Calculated properties

Crystal	Case	Theory	Remark	Site-averaged strontium effective coordination number	Average Sr bond length [Å]	⟨q$_{Bader}$⟩ of Sr [e]	Smallest separation between strontium and a vacant oxygen site [Å]	avg. bond-vector change (far from dopants) [Å]
free-standing (101) slab of tetragonal (P42/nmc) Hf$_{0.5}$Zr$_{0.5}$O$_{2}$ with 6 cation layers	indexed on a 3.6 × 3.6 × 5.2 Å cell, Hf and Zr in alternate planes, with 2 H2O taken up on each face, doped with 1 Sr for Hf and 1 O vacancy per 45 Å² cell, dopants in the outermost cation layer at the face with the higher vacuum level before doping	r2SCAN+rVV10	not checked against measurements	6.8	2.487	1.63	1.72	0.01